Calculated properties

The reaction GaCH3(g) + H* → GaH(CH3)* (insertion in a surface bond) at a surface N atom on H/InN(000-1) (0.75 ML H coverage, 1.30 nm² surface cell) was studied in RPBE//r2SCAN+rVV10 (remark: not checked against measurements), where its adsorption energy before reaction (negative if bound) equals -0.73 eV and its energy of the product relative to the separated reactants equals -0.47 eV.

a zero-bias junction of w-Zn0.67Mg0.33O(0001) with C-terminated TaC(111) on both sides (single-domain film of 8 cation layers, zigzag-chain ordering of the minority cation, abrupt interfaces, rocksalt TaC coherently strained to the film) was studied in r2SCAN+rVV10 (remark: not checked against measurements; a band edge is near the Fermi level in r2SCAN+rVV10, so carriers may spill into the film), where its polarisation along the film normal at mid-thickness as a proportion of its bulk value equals 106 %.

Within r2SCAN, the N(i)–N(i) complex in AlN (charge +1, C1 symmetry, local vibrational mode: the 2nd highest of 3, shared by the defect's N and N) is found to have a harmonic vibrational frequency of 1222 cm^-1, a harmonic frequency with ¹⁵N substituted for ¹⁴N at both N atoms of the defect of 1190 cm^-1 and a harmonic vibrational wavenumber after ¹⁴N → ¹⁵N isotopic substitution of one N atom 1.41 Å from the defect's N of 1214 cm^-1.

Within r2SCAN on HSE06 geometries, the H(i)–Al(Hf) complex in ordered Hf0.5Zr0.5O2 (space group #7) (polar orthorhombic phase, Hf and Zr in alternate (001) planes, charge +1, spin 1/2, about C1 symmetry, nucleus: Zr with 7 O at 2.04 to 2.29 Å, 2.28 Å from the atom with the most spin) (remark: a lower, rearranged state exists) is found to have a quadrupole interaction constant eQV_zz/h for zirconium-91 of -32.8 MHz and a N↑ − N↓ in the atom's Voronoi cell of -0.009 electrons.

Within r2SCAN+rVV10, a surface Ti atom (bonded to 5 N, and to N of the adsorbate; 0.2 Å above the adsorbate-free surface's top heavy atom) beside the adsorbed product of the step SiMe3(NHSiMe3) → SiMe3* + NHSiMe3* on bare (100) face of TiN (coverage = 0.86/nm2) (remark: the program warned about the relaxation's electronic state; the product may have lower forms) is found to have a shortest Ti–N bond of 2.11 Å, a longest Ti–N bond length of 2.28 Å and a surface–adsorbate Ti–N bond length of 1.98 Å.

the reaction Ru(dmpd)2* → Ru(CH3C(CH)CHC(CH2)CH3)(dmpd)* + H* on Ru(0001) precovered with 5.0 H per nm² (1.59 nm² cell, dmpd: 2,4-dimethylpentadienyl) was studied in RPBE//rev-vdW-DF2 (remark: the search may have missed a lower arrangement of the layer; any barrier to entering the layer is left out), where its transition-state energy referenced to the vapour-phase reactant equals 1.48 eV.

Within HSE06 on r2SCAN+rVV10 geometries, gadolinium-doped Hf0.25Zr0.75O2, monoclinic P21/c polymorph, 12.5% cation-site substitution, 3.12% of O sites vacant as compensation (cell and ions relaxed to zero stress, single Zr21Hf7Gd4O62 SQS cell) (remark: not checked against measurements; 4f levels left out) is found to have a computed E_gap (counting any defect levels) of 5.15 eV.

the dissociation of adsorbed MoCl4 into adsorbed MoCl3 and Cl on Al-precovered Mo(321) (5.4 Al atoms per nm²) (cell cross-section 1.11 nm^2) was studied in harmonic transition-state theory on r2SCAN+rVV10//rev-vdW-DF2 (remark: the same calculation in rev-vdW-DF2 missed its lab check on clean surfaces' barriers; it may split as it lands; may be too fast, as any rise to the separated fragments isn't counted), where its log10(k1/s⁻¹), forward step, T = 200 °C equals 11.8, its log10(k1/s⁻¹), forward step, T = 300 °C equals 12.1 and its log10(k1/s⁻¹), forward step, T = 400 °C equals 12.3.

Al(CH3)3* → Al(CH3)2* + CH3* on I-precovered, Al-terminated Al3Ti(110) (6.4 I/nm²) (cell cross-section 1.4 nm^2) was studied in harmonic transition-state theory on RPBE//rev-vdW-DF2 (remark: the layer has a lower arrangement that the search missed; the layer rearranges into a higher form than its reference, and a lower one may exist; the reactant is unbound in this method, so this means little), where its log10(k1/s⁻¹), forward step, T = 200 °C equals -4.1, its log10(k1/s⁻¹), forward step, T = 300 °C equals -1.5 and its log10(k1/s⁻¹), forward step, T = 400 °C equals 0.3.

Within r2SCAN, polar orthorhombic (Pca21) Hf0.5Zr0.5O2 with Sr on 6.25% of the cation sites and W on 6.25% of the cation sites (stress-free, one quasi-random Hf14Zr14Sr2W2O64 cell, uniform polarization reversal through the tetragonal structure) (remark: not checked against measurements) is found to have an energy barrier for polarization reversal of 17.8 meV per formula unit, a total energy change on polarization reversal with the dopant configuration frozen of -13.1 meV per formula unit and a switched charge density along c divided by two (Ps) of 47.9 μC cm⁻².

Within ωB97M-V//ωB97X-D3(BJ), gaseous Ta(CH3NCH2)(N(CH3)2)4 is found to have a ground-state spin multiplicity (2S+1) of 2.

O vacancy with added N near the amorphous Al2O3/amorphous InGaZnO4 interface (depth in a-InGaZnO4 = 6.4 Å, relative to interface 1) was studied in r2SCAN (remark: one site in one model; one charge is only metastable; the glass itself may hold the carrier; the passivant doesn't stay bonded at the defect; includes a wider rearrangement of the stack; the same calculation in HSE06 missed its lab check), where its thermodynamic transition level ε(+4/+3) relative to the valence band maximum of amorphous InGaZnO4 equals -0.45 eV.

Within HISS, a near-interface Si dangling bond (two C and one O back-bonds) at SiO2/3C-SiC(001) (0.8 Å into the 3C-SiC from interface 1, total charge +1, reaction: Si-H + H in a bond of the channel → bare Si + H2) (remark: one path at one site in one model; the bonds that change differ from those named; an end point may not be fully relaxed; the same calculation in HSE06 missed its lab check) is found to have an energy of the initial state relative to the neutral dangling bond alone, H2 in the gas and a hole at the valence edge of 3C-SiC of -2.35 eV and an energy of the final state relative to the neutral dangling bond alone, H2 in the gas and a hole at the valence edge of 3C-SiC of -1.94 eV.

A surface Ga atom (bonded to 3 N, and to Pt of the adsorbate; level with the adsorbate-free surface's top heavy atom) beside reacted Pt(MeCp)Me3 (split into C8H13Pt (on Ga and N) and CH3 (on Ga)) on bare (10-10) face of GaN (coverage = 1.01/nm2) was studied in PBEsol ΔSCF on r2SCAN+rVV10 geometries (remark: its lab check passed, but had no case like this; its calibration, in a metal, may not carry over; other products may be lower), where its Ga 2p3/2 core-level binding energy (CLBE, from the surface's pre-adsorption vacuum level, aligned to one measured peak) equals 1121.46 eV.

Within r2SCAN, antipolar orthorhombic (Pbca) HfO2 with Er on 6.25% of the cation sites and compensating vacancies on 1.56% of the O sites (clamped to the polar phase's (111) plane at +2% biaxial strain, in its own lowest orientation, one quasi-random Hf30Er2O63 cell) (remark: not checked against measurements) is found to have a min(apc, bpc, cpc) of 5.099 Å, an intermediate edge length of the pseudocubic cell of 5.121 Å and a long-axis lattice parameter of the pseudocubic cell of 5.277 Å.

Within r2SCAN, crystalline InGaZnO4 (R3m) containing 4.9×10²⁰ cm⁻³ of substitutional Ta on 4% of the In positions (Ga/Zn layer-ordered crystal, periodic neutral dopants, pristine r2SCAN cell, no SOC) (remark: the same calculation in HSE06 missed its lab check) is found to have a m*e,opt of 0.510 m0 and an unscreened free-carrier plasma energy of 1.63 eV.

F on O's site next to a vacancy of O in wurtzite BeO (space group P63mc) (in the lowest form on its migration path) was studied in r2SCAN (remark: a rival form or path lies close; not checked against measurements), where its relaxation volume ΔV_rel of the +1 charge state, Fermi energy at the valence band edge equals 0.2 Å3 and its relaxation volume of the defect with charge +1, electron chemical potential at the CBM equals 8.1 Å3.

F_i at the Ga core of the perfect 60° dislocation in GaAs (space group #216) (Burgers vector 1/2⟨110⟩, line along ⟨110⟩, glide plane (111), core structure: glide set, with a 5/7 ring and a single period, one defect per 16.0 Å of line) was studied in HSE06 on r2SCAN geometries (remark: the same calculation in r2SCAN missed its lab check in Si; includes the potential of a charged line, which depends on the cell), where its binding energy to the dislocation (positive = attractive) at a Fermi level 0.17 eV above the VBM equals 1.88 eV and its binding energy to the dislocation (positive = attractive) at a Fermi level 1.08 eV above the VBM equals 1.40 eV.

Sb substituting for the Si of a Si dangling bond back-bonded to two N and one O, near the Si4O5N2/Si(001) interface (depth in a-Si4O5N2 = 4.1 Å, relative to interface 1) was studied in r2SCAN (remark: one site in one model; one charge is only metastable; includes a wider rearrangement of the stack; the same calculation in HSE06 missed its lab check), where its Et − Ev (0/-1), Si equals 1.07 eV.

Within G0W0@ωB97X-D3(BJ)//ωB97X-D3(BJ), gaseous Te(SiMe3)2 (name: bis(trimethylsilyl)tellurium) (remark: not checked against measurements) is found to have a binding energy of occupied level 8, counted from the highest, with levels of like energy grouped of 14.3 eV, a binding energy of occupied level 9, counted from the highest, with levels of like energy grouped of 14.7 eV, a binding energy of occupied level 10, counted from the highest, with levels of like energy grouped of 15.1 eV, a binding energy of occupied level 11, counted from the highest, with levels of like energy grouped of 15.7 eV, a binding energy of occupied level 12, counted from the highest, with levels of like energy grouped of 18.7 eV and a binding energy of occupied level 13, counted from the highest, with levels of like energy grouped of 22.1 eV.

A Ga atom (bonded to 4 O at 1.83 to 1.90 Å) in In-Ga-Zn oxide (amorphous, 3:2:1 metal atomic ratio) (sample 3, generated by quenching, no defect introduced) was studied in r2SCAN (remark: such values missed their lab check; a learned potential made the glass), where its ⁷¹Ga C_Q equals -17.6 MHz and its asymmetry parameter of the nuclear quadrupole interaction equals 0.64.

Within r2SCAN, (Li, Ti)-codoped w-GaN with Li on 8.33% and Ti on 16.7% of cation sites (0 GPa, Ga36Ti8Li4N48 quasirandom supercell, single configuration, one polar domain) (remark: not checked against measurements) is found to have a piezoelectric tensor component e33 of 0.98 C m⁻², a piezoelectric tensor component e31 of -0.31 C m⁻², a piezoelectric tensor component e15 of -0.18 C m⁻² and an effective piezoelectric stress coefficient e31,f of a clamped film of -0.64 C m⁻².

Within DD-PBE0 on HSE06 geometries, the Y(Hf)–Si(Hf) complex in HfSiO4 (space group #141) (charge 0, spin 1/2, about Cs symmetry, nucleus: Si with 5 O at 1.72 to 1.83 Å and 1 Si at 2.51 Å, part of the defect, 2.72 Å from the atom with the most spin) (remark: a lower, rearranged state exists; the isotropic part lacks core polarization) is found to have a Si-29 contact hyperfine constant of 0.12 MHz and an anisotropic part b of the silicon-29 hyperfine interaction (where A∥ = a + 2b) of -0.55 MHz.

Within HSE06-D3(BJ)//r2SCAN+rVV10, the reaction Si(CH3COO)4* + 4 H* (on O) → Si vacancy holding 4 H + Si(CH3COO)4(g) at a top Si atom (originally bonded to 4 O) on amorphous SiO2 with 1.4 free OH per nm² (1.45 nm^2 surface supercell) (remark: not checked against measurements; a state may be metastable; another Si also takes a fifth neighbour, which the equation doesn't show; one patch of a glass that a learned potential made; the site is in a strained three-membered ring; the surface is metastable, as it has a lower form) is found to have a desorption energy of the etching product of 2.33 eV.